Computed values

Task: estimate the r2SCAN meta-GGA result for the neutral Ni vacancy in Fe3PtPd2Ni2 (space group Cm) (32-atom supercell).
Answer: D(E) averaged from about 0.4 eV below to about 0.4 eV above E_F 0.673 states/eV per atom, spin polarization near the Fermi level -59.98 %, cell spin magnetic moment 45.98 Bohr magnetons and largest on-site spin moment 3.271 Bohr magnetons

Q: What does GFN1-xTB (tight binding) give for the neutral Se vacancy (site 1 of 4) in NbWMo2Se8 (space group Imm2) (24-atom supercell) (remark: doubtful: the cells may differ in a second way, such as a distortion that only some of them made, so their differences needn't come from the stated change)?
A: The D(E) averaged from about 0.4 eV below to about 0.4 eV above E_F is 0.247 states/eV per atom.

Task: estimate the DFT (PBEsol) result for a neutral Pd vacancy (next to 6 Cu and 6 Pd) in Pd5Cu4 (space group I4/mmm) (27-atom cell).
Answer: D(E) averaged from about 0.4 eV below to about 0.4 eV above E_F 0.951 states/eV per atom

Q: What does DFT (PBEsol) give for MnCoPtZn (space group F-43m)?
A: The D(E) averaged from about 0.4 eV below to about 0.4 eV above E_F is 0.675 states/eV per atom, the spin polarization near the Fermi level is 30.39 % and the largest on-site spin moment is 3.087 Bohr magnetons.

Q: What does HISS give for HfRhSn (space group P-62c)?
A: The D(E) averaged from about 0.4 eV below to about 0.4 eV above E_F is 0.238 states/eV per atom.

Q: What does rev-vdW-DF2 give for the neutral P vacancy in Ca4SnP (space group P4/mmm) (24-atom supercell)?
A: The D(E) averaged from about 0.4 eV below to about 0.4 eV above E_F is 0.468 states/eV per atom.

Task: estimate the r²SCAN+SOC result for Zn substituting for Ag in Au4Ag (space group I4/m) (16.7% Zn).
Answer: D(E) averaged from about 0.4 eV below to about 0.4 eV above E_F 0.272 states/eV per atom

Q: What does r2SCAN meta-GGA give for the neutral C vacancy (next to 6 Hf) in Hf3Zr2C4N (space group R-3m) (30-atom supercell)?
A: The D(E) averaged from about 0.4 eV below to about 0.4 eV above E_F is 0.198 states/eV per atom.

Task: estimate the r2SCAN meta-GGA result for CaNiSb2 (space group P4/nmm).
Answer: D(E) averaged from about 0.4 eV below to about 0.4 eV above E_F 0.541 states/eV per atom

Q: What does SG4 give for Ba2NiSbO6 (space group I4/mmm) (remark: doubtful: the average over energy may be far from the value at the Fermi level itself, and can even change the other way)?
A: The D(E) averaged from about 0.4 eV below to about 0.4 eV above E_F is 0.425 states/eV per atom.

Task: estimate the DFT (PBEsol) result for Ta at the Y position in YIr2 (space group P6_3/mmc) (doped with 25% tantalum).
Answer: D(E) averaged from about 0.4 eV below to about 0.4 eV above E_F 0.692 states/eV per atom

Q: What does HISS+SOC give for the neutral S vacancy (next to 3 Nb) in PtNb2S4Se2 (space group C2/m) (27-atom supercell)?
A: The D(E) averaged from about 0.4 eV below to about 0.4 eV above E_F is 0.175 states/eV per atom.